Calculations on tetragonal BeCu2GeTe4 (I-4, No. 82) with r2SCAN meta-GGA yield an E_f of -0.2 eV atom⁻¹.
With r2SCAN meta-GGA, we obtain for monoclinic In10O19Si2 (Pm, No. 6) an E_f of -1.9 eV atom⁻¹.